Computed values

1. Cs3Ag2Br6 in I4/mmm: r2SCAN+rVV10 volume-specific absorption cross-section σ_abs/V of a small sphere in H₂O (400–700 nm) 3.5 μm²/μm³, volume-specific absorption cross-section σ_abs/V of a small sphere in H₂O (700–1350 nm) 7.7 μm²/μm³